Simulation summary

With HSE06-D3(BJ)//r²SCAN+rVV10, we obtain for bis(ethylbenzene)molybdenum adsorbed on a full inhibitor layer of trimethoxy(propyl)silane (bound by Si(nPr)(OMe)3 + H* → SiC5H13O2* + CH4O; 2.8 per nm²) on amorphous SiO2 with 4.1×10¹⁴ OH/cm² (cell footprint 1.45 nm²) (remark: not checked against measurements; one patch of a glass that a learned potential made; the slab has a lower form) a molecular adsorption energy, E(surface + molecule) − E(surface) − E(molecule) of -0.73 eV.